Computed values

Calculations on the Mg–N complex (Mg_In–N_O) in bixbyite indium oxide (charge +2, spin 1, on the In site with 6 O at a mean 2.19 Å, about C1 symmetry, nucleus: O with 4 In at 2.16 to 2.23 Å, 2.84 Å from the atom with the most spin) with r2SCAN on HSE06 geometries yield a quadrupole coupling eQVzz/h of ¹⁷O of -1.04 MHz and a net spin on the atom (in its Voronoi cell) of 0.034 electrons.
Calculations on a Ga interstitial (Ga_i) in Ta2N (ditantalum nitride) (No. 162) with r²SCAN (remark: not checked against measurements; it pushes an atom of N off its site) yield a solution energy (against bulk Ga) of 5.45 eV.
With r²SCAN, we obtain for migration of the F_O–V_O pair in cubic yttrium oxide (No. 206) (path: the lowest for long-range travel, charge +3) (remark: the pair may not be bound; a rival form or path lies close; not checked against measurements) a lowest principal value of the saddle's elastic dipole less the ground state's orientation average (positive if it expands the crystal) of -2.0 eV, a middle principal value of the saddle's elastic dipole less the ground state's orientation average (positive if it expands the crystal) of 3.5 eV and a highest principal value of the saddle's elastic dipole less the ground state's orientation average (positive if it expands the crystal) of 6.7 eV.
With r2SCAN+rVV10 on rescaled rev-vdW-DF2 geometries, we obtain for O diffusion into the Si-terminated Mo3Si(110) surface (weakest-bound of 7 O adatoms per supercell (10.3 atoms/nm²), from its preferred subsurface site in the top 2.15 Å to its preferred site 2.15 to 4.3 Å below the surface, others still adsorbed) (remark: not checked against measurements; metastable, as a structure with another adatom moved lies over 1 eV lower; not the effective barrier, as the route passes a lower minimum that would trap the atom) an energy of the saddle point relative to the starting site (without zero-point energy) of 1.37 eV.
With RPBE//r2SCAN+rVV10, we obtain for initially clean Ta(110) after adsorption of 26.1 O atoms per nm² (0.92 nm² supercell) (remark: a rebuilt layer, which a real surface needn't reach; r2SCAN+rVV10 missed its lab check on level shifts) a work function of 4.80 eV and a change in work function from the unmodified surface of 0.17 eV.
Calculations on gaseous Cu(nacnac)(PF3) (name: (N,N'-dimethyl-2,4-pentanediiminato)(trifluorophosphine)copper) with binary-encounter-Bethe (BEB) theory on Hartree-Fock orbitals with an ωB97M-V threshold (remark: not checked against measurements) yield an electron-impact ionization rate coefficient (Maxwellian electrons, kT = 2 eV) of 1.2e-15 m³/s, an electron-impact ionization rate coefficient (Maxwellian electrons, kT = 3 eV) of 6.3e-15 m³/s, an electron-impact ionization rate coefficient (Maxwellian electrons, kT = 5 eV) of 3.3e-14 m³/s and an electron-impact ionization rate coefficient (Maxwellian electrons, kT = 10 eV) of 1.7e-13 m³/s.
With LAK on r2SCAN geometries, we obtain for an O atom (bonded to 1 Ga and 3 Zn; to 1 Ga and 2 Zn without the defect; 3.55 Å from the defect) at interstitial H (charge +1; as a hydroxyl; nearest metals Zn at 2.5 Å, Ga at 2.5 Å, Zn at 2.5 Å, Zn at 2.6 Å and Zn at 2.7 Å) in amorphous Ga-Zn oxide (Ga:Zn = 1:5) (remark: such values missed their lab check; a learned potential made the glass) a quadrupole coupling C_Q of ¹⁷O of 2.86 MHz.
Calculations on the reaction SiF3-SiH2SiH3 + F⁻ (Si-Si cleavage, aqueous, Si cluster model) (3 extra explicit H2O, [etchant] = 1 M, associative pathway) with ωB97M-V/SMD//B3LYP-D4 (remark: this method missed its lab check) yield a gas-phase electronic part of the Gibbs energy barrier at 25 °C of 87.6 kJ/mol, a continuum solvation part of the Gibbs energy barrier at 25 °C of -23.4 kJ/mol, a zero-point part of the Gibbs energy barrier at 25 °C of -2.2 kJ/mol, a thermal enthalpy part of the Gibbs energy barrier at 25 °C of -5.4 kJ/mol and an entropic (-TΔS) part of the Gibbs energy barrier at 25 °C of 12.0 kJ/mol.
Calculations on an N vacancy close to the Si3N4/GaN interface for the two polar orientations of GaN (Si3N4/GaN interface #2 (N-polar, (000-1)), 1.4 Å on the amorphous Si3N4 side) with HSE06 (remark: one site in one model; one charge is only metastable; this method missed its lab check) yield a transition level above valence band of GaN (+1/0) of 3.31 eV.
With ωB97M-V//ωB97X-D3(BJ), we obtain for the gas-phase conversion of SiH2I2 to SiH2IOC(CH3)(O) via protonolysis by CH3C(O)OH with release of HI a reaction enthalpy at 298 K of -12.7 kJ/mol, a Gibbs energy of reaction at 100 °C and 1 bar of -5.9 kJ/mol, a Gibbs energy of reaction at 200 °C and 1 bar of -3.9 kJ/mol, a Gibbs energy of reaction at 300 °C and 1 bar of -2.1 kJ/mol and a Gibbs energy of reaction at 400 °C and 1 bar of -0.3 kJ/mol.
With DD-PBE0 on r2SCAN geometries, we obtain for interstitial Ag in amorphous Zr2Al2O7 (charge state q = +1, arithmetic mean over cells) (remark: not checked against measurements; a learned potential made the glass) a barrier to migrate 10 Å from its lowest site of 2.31 eV.
With DD-r2SCAN, we obtain for B on Be's site next to Li on Be's site in wurtzite BeO (P63mc) (in its lowest form at each charge) (remark: the pair may not be bound; its two charges lie on unlike sites or axes; not checked against measurements) a transition level above valence band (0/-2) of 9.37 eV, a pressure coefficient of the transition level's height above the valence band (0/-2) of 29 meV/GPa and a pressure coefficient of the transition level's depth below the conduction band (0/-2) of 21 meV/GPa.